Simulation summary

[hybrid DFT (HSE06)] CuAu-ordered copper indium sulfide, point defect Cuᵢ: (+1/0) donor level above the valence band = 1.18 eV, donor ionization energy (+1/0) = 0.01 eV
[hybrid DFT (HSE06)] zircon-type ZrSiO₄, (N(O) + La(Zr)) complex: (+1/0) donor level above the valence band = 1.51 eV, donor ionization energy (+1/0) = 4.94 eV, acceptor ionization energy (0/−1) = 2.06 eV, (0/−1) acceptor level below the conduction band = 4.40 eV, (−1/−2) double acceptor level above the valence band = 2.91 eV, (−1/−2) double acceptor level below the conduction band = 3.54 eV
[r2SCAN+rVV10 with HSE06 band edges] Rb₅LiO₂Te (P4/mmm), point defect Mg(Li): (+1/0) donor level above the valence band = 1.18 eV, donor ionization energy (+1/0) = 0.77 eV
[r2SCAN with HSE06 band edges] CdZn₄Se₄S (Imm2), point defect V(Se), 4d position, fractional coordinates 0, 0.3, 0.27 (remark: further charges may be stable): (+2/0) transition level above the valence band = 1.46 eV, (+2/0) transition level below the conduction band = 0.84 eV
[DD-RSH-CAM] Y₄Si₂O₇S₃ (I4₁/amd), point defect P(Si): (+1/−1) transition level above the valence band = 3.56 eV, (+1/−1) transition level below the conduction band = 0.63 eV
[hybrid DFT (HSE06)] bixbyite indium(III) oxide (Ia-3), (Hᵢ + C(O)) complex (remark: the host may rearrange around C_O–H_i(+5); C_O–H_i(+5) may not be converged; the host may rearrange around C_O–H_i(+3)): (+5/+3) transition level above the valence band = 1.67 eV, (+5/+3) transition level below the conduction band = 0.93 eV
[hybrid DFT (HSE06)] Al₇BN₈ (Cm), point defect Mgᵢ: (+2/+1) double donor level above the valence band = 2.94 eV, (+2/+1) double donor level below the conduction band = 2.12 eV
[r2SCAN with HSE06 band edges] β-NaFeO2-type magnesium tin nitride, point defect Nᵢ (remark: further charges may be stable): (+3/+2) triple donor level above the valence band = 0.04 eV, (+3/+2) triple donor level below the conduction band = 2.23 eV, (+2/+1) double donor level above the valence band = 0.61 eV, (+2/+1) double donor level below the conduction band = 1.66 eV, (+1/0) donor level above the valence band = 1.64 eV, donor ionization energy (+1/0) = 0.63 eV
[DD-RSH-CAM] B1 aluminum nitride, point defect Mg(Al): acceptor ionization energy (0/−1) = 0.05 eV, (0/−1) acceptor level below the conduction band = 6.72 eV; vs lab value: AlN (P63mc): defect level above the valence band 510 meV (for Mg, acceptor, approximate value, optical and electrical measurements); AlN (wurtzite, P63mc): defect level above the valence band 510 meV, or 0.51 eV (for Mg, acceptor activation energy)
[r2SCAN with HSE06 band edges] Ca₅P₈ (C2/m), point defect C(P), crystallographic site 4i, (x, y, z) = (0.45, 0, 0.34) (remark: further charges may be stable): (+1/−1) transition level above the valence band = 0.78 eV, (+1/−1) transition level below the conduction band = 1.10 eV
[hybrid DFT (HSE06)] Cu2MgSiTeSe3 (Cm), F on Se's site, site 2a at 0.89 0 0.74: (+1/−1) transition level above the valence band = 1.14 eV, (+1/−1) transition level below the conduction band = 0.64 eV
[hybrid DFT (HSE06)] ullmannite-type BiIrSe, point defect I(Se) (remark: further charges may be stable): (+1/0) donor level above the valence band = 1.18 eV, donor ionization energy (+1/0) = 0.00 eV
[r2SCAN with HSE06 band edges] K₃Cd₂SbO₆ (C2/m), point defect V(K), on the 4g position, fractional coordinates 0, 0.32, 0 (remark: further charges may be stable): acceptor ionization energy (0/−1) = 0.86 eV, (0/−1) acceptor level below the conduction band = 2.47 eV
[DFT (r2SCAN)] β-gallium(III) oxide (C2/m), (Ti(Ga) + C(O)) complex: (+3/+1) transition level above the valence band = 1.04 eV, (+1/−1) transition level above the valence band = 2.33 eV
[r2SCAN with HSE06 band edges] orthorhombic-I hafnia (Pbca), point defect N(O), crystallographic site 8c, frac. coords. [0.13, 0.71, 0.37]: (+3/+2) triple donor level above the valence band = 1.32 eV, (+3/+2) triple donor level below the conduction band = 4.65 eV, acceptor ionization energy (0/−1) = 2.40 eV, (0/−1) acceptor level below the conduction band = 3.57 eV
[hybrid DFT (HSE06)] HP3-silicon disulfide, point defect N(S): (+1/0) donor level above the valence band = 0.03 eV, donor ionization energy (+1/0) = 4.17 eV, acceptor ionization energy (0/−1) = 0.98 eV, (0/−1) acceptor level below the conduction band = 3.22 eV